Calculated properties

- bare Cu(111) versus methylated amorphous SiO2 (a model of SiOCH), with 2.8 Si-CH3 and 1.4 OH per nm², initial uptake of Si(NCO)4 with no inhibitor, precursor at 10 Pa: transition-state theory on optB88-vdW//r2SCAN+rVV10 (no better than guessing on published processes) (remark: r2SCAN+rVV10 missed its lab check on sticking probabilities; first steps on ideal surfaces, not a film's selectivity; one patch of a glass that a learned potential made; the limits are for a further step that takes 1 s or no time; the slab may have a lower form; this approach missed its lab check on selectivity; uptake on Cu(111) may be too high) lower bound on log10(r_uptake on Cu(111) / r_uptake on SiOCH) at 250 °C -3.0, lower bound on log10(r_uptake on Cu(111) / r_uptake on SiOCH) at 350 °C -4.3, upper limit of log10(R_Cu(111)/R_SiOCH) for uptake at 250 °C -0.5, upper limit of log10(R_Cu(111)/R_SiOCH) for uptake at 350 °C -0.3